RbPbI2Br (Pmmm), at 2 GPa | SCAN | calculated E$_{g}$ (direct) 2.270 eV
Al3PAsSb (P3m1), at 4 GPa | PET-MAD-S 1.6 (machine-learned potential) (remark: without LO-TO splitting) | highest optical phonon frequency at Γ 442 1/cm